Simulation summary

When an O atom (in C3H7O; bonded to C, and to Hf of the surface) of the adsorbed product of the step Ti(OiPr)4 → Ti(OiPr)3* + OiPr* on bare monoclinic HfO2(-111) (coverage 0.76 per nm²) is calculated with r2SCAN ΔSCF on r2SCAN+rVV10 geometries (remark: not checked against measurements; the product may have lower forms), the ΔE_B(O 1s) relative to O bonded to C and Ti in the free TTIP molecule is -0.96 eV, the initial-state part of the O 1s shift (relative to O bonded to C and Ti in gaseous Ti(OiPr)4) is -0.07 eV and the final-state (screening) part of the O 1s shift (relative to O bonded to C and Ti in gaseous Ti(OiPr)4) is -0.89 eV.
We ran ωB97M-V//r2SCAN+rVV10 on the etch reaction GaF3(s) + THF(g) → GaF3(THF)(g) of GaF3 bulk (R-3c) (remark: only r2SCAN+rVV10 has a lab check's verdict) and found that its overall ΔE per removed atom is 1.29 eV.
We ran r2SCAN with a full core hole on an O atom (neighbours Ga at 1.83 Å (which has 4 O), Ga at 1.89 Å (5 O), Zn at 1.94 Å (4 O)) in gallium zinc oxide (amorphous, 2 Ga per 1 Zn) (defect-free, quenched sample 6, 1 eV broadening, energy scale calibrated to ZnO's measured peak) (remark: not checked against measurements; a learned potential made the glass) and found that its peak absorption cross section at the oxygen K edge (1st peak out of 2) is 1.21 Mb and its cross section at the 2nd of 2 maxima in the O K-edge NEXAFS is 0.41 Mb.
We ran HSE06 on r2SCAN geometries on an In atom (bonded to 5 O; 3.77 Å from the defect) at an O vacancy (charge +2; the missing O was bonded to 2 Ga and 2 Zn; nearest metals Ga at 2.1 Å, Zn at 2.2 Å, Zn at 2.3 Å, Ga at 2.4 Å and In at 3.4 Å) in amorphous InGaZnO4 (cooled at 3 K/ps) (remark: such values missed their lab check, which had only other elements; a learned potential made the glass) and found that its ¹¹⁵In C_Q is -269 MHz.
We ran r2SCAN+rVV10 on the etch step (*Ge)(*GeH)2GeCl + HCl(g) → (*GeH)2GeCl2 + *GeH (HCl breaking the Ge-Ge back bond) on Ge(110), with one H on each top Ge atom (1.36 nm² cell) (remark: this method missed its lab check on barriers) and found that its activation barrier relative to the adsorbed reactants is 1.94 eV, its transition-state energy relative to the separated reactants is 1.71 eV and its reverse barrier height is 1.81 eV.
We ran rev-vdW-DF2 on SiH3CH3 adsorbed on Si-terminated PtSi(011) (axes b < a < c) with 17.7 Pt per nm² adsorbed beforehand (1.58 nm² cell) (remark: this method missed its lab check on clean surfaces; an adsorbed state may be short-lived; it may split as it lands) and found that its binding energy to the surface (negative if bound) is -0.40 eV and its change in E_ads with respect to the pristine surface (positive = less strongly bound) is -0.09 eV.
When Re diffusing by the vacancy mechanism in Ti2AlC (titanium aluminum carbide) (P63/mmc) (on Al's site, paired with a vacancy of Al) is calculated with PBEsol on r2SCAN geometries (remark: the same calculation in r2SCAN missed its lab check), the diffusion activation energy at constant vacancy concentration is 0.59 eV.
We ran LAK on r2SCAN geometries on an H atom (of a hydroxyl; nearest O at 0.973 and 2.18 Å; its O has Zn at 2.08 Å (which has 5 O), In at 2.23 Å (6 O), In at 2.28 Å (7 O)) at interstitial H (charge +1; as a hydroxyl; nearest metals Zn at 2.5 Å, In at 2.7 Å, Zn at 2.7 Å, In at 2.8 Å and Ga at 3.1 Å) in amorphous InGaZnO_x (In/Ga/Zn molar ratio 2/3/1) (remark: such values missed their lab check, which had only other elements; a learned potential made the glass; includes a lasting rearrangement of the glass) and found that its ²H C_Q is 0.275 MHz and its asymmetry parameter of the nuclear quadrupole interaction is 0.03.
When a pair made of O substituting for As and O substituting for As (OAs–OAs) in zinc blende AlAs (charge +2, C2v symmetry, local vibrational mode: the highest of 10 found about its light atoms, shared by the defect's O and O) is calculated with r2SCAN (remark: further local modes may be missing), the harmonic isotopic frequency shift on replacing ¹⁶O with ¹⁸O at both O sites of the defect is -22.1 cm^-1.
We ran G0W0@ωB97X-D3(BJ)//ωB97X-D3(BJ) on gaseous Hf(MeCp)2Me(OMe) (name: methoxo(methyl)bis(methylcyclopentadienyl)hafnium) (remark: not checked against measurements) and found that its binding energy of occupied level 25 counted down from the HOMO, degenerate levels counted once is 39.1 eV.
When an O atom (bonded to 2 In and 1 Ga; 2.75 Å from the defect) at an O vacancy with one H 3.6 Å away (charge -1; as H on metal; the missing O was bonded to 3 In; the metals nearest to the vacant site are Ga at 1.7 Å, In at 1.7 Å, In at 2.3 Å, In at 3.1 Å and In at 3.1 Å) in amorphous InGaZnO_x (In/Ga/Zn molar ratio 3/1/1) is calculated with HSE06 on r2SCAN geometries (remark: such values missed their lab check; a learned potential made the glass; it may ionize in a larger cell; metals trap two of the electrons, and in HSE06 such forms are almost never as stable as charge +1), the NQCC C_Q for ¹⁷O is 5.29 MHz.
We ran r2SCAN on an In atom (with a share of the trapped electrons; neighbours O at 2.09, 2.11 and 2.15 Å; nearest metal In at 2.85 Å; 3.78 Å from the defect) at interstitial H (charge -1; as a hydroxyl; nearest metals Ga at 2.4 Å, In at 2.7 Å, In at 2.7 Å, In at 2.9 Å and In at 3.1 Å) in amorphous InGaZnO_x (In/Ga/Zn molar ratio 4/1/1) (remark: a learned potential made the glass; metals trap two of the electrons, and in HSE06 such forms are almost never as stable as charge +1; includes a lasting rearrangement of the glass) and found that its Δn_s in the atomic sphere relative to the same atom without the defect is 0.07.
When one Cl2 molecule in amorphous SiO2 with one OH group per six Si atoms (Si36O75H6 model) (at one cell's lowest site, centred 3.23 Å from the nearest atom of the undisturbed glass, closest contact Cl to H 2.95 Å) is calculated with r2SCAN+rVV10 (remark: not checked against measurements; the glass is a bond-switching model), the dissolution energy (referenced to the free gas, negative if favorable) is -0.60 eV and the ZPE correction to the solution energy is 0.02 eV.
When the reaction In-O-H* + InMe3 → In-O-InMe2* + CH4 (next cycle's ligand exchange; following O-H* + InMe3 → O-InMe2* + CH4 and then O-InMe2* + H2O → O-InMe(OH)* + CH4 and then O-InMe(OH)* + H2O → O-In(OH)2* + CH4; the grafted In is bonded to one O and one OH of the surface) on low-cristobalite SiO2(101) carrying 4.9 single (Q³) SiOH groups per 100 Å² (1.63 nm² cell) is calculated with transition-state theory on RPBE//r2SCAN+rVV10 (remark: r2SCAN+rVV10 missed its lab check on barriers; the reference surface relaxed to a lower form; the starting fragment isn't quite the equation's), the log_10 r for barrier crossing from the gas phase (r in s⁻¹ per unoccupied site, p = 1 Torr, T = 100 °C) is -14.1, the log_10 r for barrier crossing from the gas phase (r in s⁻¹ per unoccupied site, p = 1 Torr, T = 200 °C) is -11.3, the log_10 r for barrier crossing from the gas phase (r in s⁻¹ per unoccupied site, p = 1 Torr, T = 300 °C) is -9.5 and the log_10 r for barrier crossing from the gas phase (r in s⁻¹ per unoccupied site, p = 1 Torr, T = 400 °C) is -8.1.
When the anation of [Rh(H2O)6]³⁺ by C6H4N3⁻ in aqueous medium to yield [Rh(C6H5N3)(OH)(H2O)4]²⁺ and H2O (ligand, in any protonation state: benzotriazole) is calculated with ωB97M-V/C-PCM//B3LYP-D4 with no outer waters (remark: the same calculation in ωB97M-V/SMD missed its lab check), the log10 of the stability constant at 25 °C is 32.6.
When *ZrHBr3 + *H → *ZrBr3 + *H2 on ZrAl3(110) (D0₂₃, Al-terminated) is calculated with harmonic transition-state theory on r2SCAN+rVV10//rev-vdW-DF2 (remark: the same calculation in rev-vdW-DF2 missed its lab check on barriers; only an estimate, as no saddle converged), the log10 of the forward rate constant in site⁻¹ s⁻¹ at 200 °C and unit coverages is -3.6, the log10 of the forward rate constant in site⁻¹ s⁻¹ at 300 °C and unit coverages is -0.7, the log10 of the forward rate constant in site⁻¹ s⁻¹ at 400 °C and unit coverages is 1.4 and the log10 of the reverse rate constant in s⁻¹ at 300 °C, per site at unit coverages is 6.1.